Computed values

With r2SCAN, we obtain for Nb2GeO6 (C2/c, No. 15) a mean electron effective mass of 1.46 electron masses. With HSE03, we obtain for YPt2NiGa4 (R-3m, No. 166) a density of states within about 0.2 eV of the Fermi level of 0.337 states/eV per atom. With PBEsol, we obtain for PdCuAsO (P4/nmm, No. 129) a density of states within about 0.2 eV of the Fermi level of 0.520 states/eV per atom. With PBEsol, we obtain for CeNiSi (P63/mmc, No. 194) a formation energy of -0.73 eV per atom. With TPSS, we obtain for HfNi2Si2 (I4/mmm, No. 139) (+1% uniaxial strain parallel to [110]) a density of states within about 0.2 eV of the Fermi level of 0.504 states/eV per atom. Calculations on SiO2 (I41/amd) (started as anatase) with PBEsol yield a static dielectric constant of 9.2. When SiO2 (amorphous, fused quartz) is measured, the static permittivity is 3.78 (at 1 kHz). Calculations on Ca4Mn3Zn (Pmm2, No. 25) with PBEsol yield a net magnetic moment of 1.27 μB per atom. Calculations on VReFe4 (F-43m, No. 216) with SevenNet-0 (machine-learned potential) yield a bulk modulus of 357 GPa. Calculations on CaLaAuZn (F-43m, No. 216) with optB86b-vdW yield a formation energy of -0.59 eV per atom. Calculations on ZrHg2Sb (I-4m2, No. 119) with PBEsol yield a formation energy of -0.23 eV per atom. Calculations on In7P4As3 (R3m) (R3m order with 29% unlike pairs) with revPBE0 yield a theoretical band gap of 1.52 eV. Calculations on copper germanium sulfide (Imm2, No. 44) with PBEsol+D3(BJ) yield a density of states within about 0.2 eV of the Fermi level of 0.089 states/eV per atom. With HISS+SOC, we obtain for Sr2Lu2O5 (P4/mmm, No. 123) a theoretical smallest direct gap of 4.575 eV. With LDA, we obtain for V2Pb (I4/mmm) (remark: doubtful: it includes the strain energy of another functional's geometry) a formation energy of 0.21 eV per atom. With PBEsol, we obtain for Fe6AlSnC2 (P4/mmm, No. 123) (P4/mmm ordering, 67% unlike pairs) a density of states within about 0.4 eV of the Fermi level of 1.146 states/eV per atom, a spin polarisation near the Fermi level of -12.97 %, a largest spin moment on one atom of 0.166 μB and an energy relative to the Fm-3m order of -4.384 meV/atom. With HSE06, we obtain for NiAs-type barium oxide (at 16 gigapascals) a volume of 17.5 Å³ per atom.